DFT results

| formula | case | functional | remark | ν̃_harm [cm⁻¹] |
|---|---|---|---|---|
| OH-terminated amorphous SiO2 (4.1 OH nm⁻²) | band of the bend of OH bonded to Hf and Si (one mode per cell) at the reacting site before the step O-H* + O-Hf(OH)3* → (O)2Hf(OH)2* + H2O (earlier: HfCl4 binds at O-H and loses Cl as HCl, then H2O replaces the grafted group's Cl with OH, releasing HCl (three times)), in-plane cell area of 1.5 nm² | PBEsol | such values missed their lab check in r2SCAN+rVV10; one small patch, and a learned potential made the glass | 1142 |